Calculated properties

formula, case, method, breaking tantalum–bromine bond distance [angstrom], MBO of the breaking Ta–Br bond, breaking silicon–hydrogen bond distance [angstrom], MBO of the breaking Si–H bond, Ta-H distance (forming bond) [angstrom], Mayer bond order of the developing tantalum–hydrogen bond
TS for the homogeneous vapor-phase exchange of ligands that converts TaH₃Br₂ and SiH₄ into TaH₄Br and SiH₃Br, singlet pathway, ωB97X-D3(BJ), 2.65, 0.56, 1.63, 0.52, 1.87, 0.40